MgCdAgInS4 (space group Cm) / PBEsol+D3(BJ) (remark: doubtful: it includes the strain energy of another functional's geometry) / energy of mixing from Mg2AgInS4 and Cd2AgInS4 in the Cm structure 0.729 meV/atom